{"compound": "HfZrNbN₃", "space_group": "C2", "system": "O incorporated on the N sublattice (site 1 of 3), 1 in every 15 substituted", "method": "DFT (PBEsol)", "electronic density of states near the Fermi level (within about 0.4 eV) [states/eV per atom]": 0.327}
{"compound": "LiPd₇", "space_group": "Fm-3m", "system": "Cu incorporated on the Li sublattice, 1 in every 4 substituted", "method": "DFT (PBEsol)", "remark": "doubtful", "electronic density of states near the Fermi level (within about 0.4 eV) [states/eV per atom]": 1.177}
{"compound": "Sr₂TiNbO₆", "space_group": "P4/mmm", "method": "DFT (PBE)", "electronic density of states near the Fermi level (within about 0.4 eV) [states/eV per atom]": 0.199}
{"compound": "Ti₄Si₃Ge", "space_group": "Fmmm", "method": "LAK", "electronic density of states near the Fermi level (within about 0.4 eV) [states/eV per atom]": 0.553}
{"compound": "SbBN₂", "space_group": "P3m1", "method": "rev-vdW-DF2", "remark": "doubtful: the average over energy may be far from the value at the Fermi level itself, and can even change the other way", "electronic density of states near the Fermi level (within about 0.4 eV) [states/eV per atom]": 0.026}
{"compound": "MoB₄", "space_group": "Immm", "system": "neutral F interstitial, cell size N_atoms = 25", "method": "DFT (PBE)", "electronic density of states near the Fermi level (within about 0.4 eV) [states/eV per atom]": 0.163}
{"compound": "Si₂CGe", "space_group": "R3m", "system": "neutral Ge-on-Si antisite (next to 4 C), cell size N_atoms = 32", "method": "DFT (PBEsol)", "electronic density of states near the Fermi level (within about 0.4 eV) [states/eV per atom]": 0.205}
{"compound": "Mg₃Ni₃As₄", "space_group": "R3m", "method": "DFT (PBE)", "electronic density of states near the Fermi level (within about 0.4 eV) [states/eV per atom]": 0.436}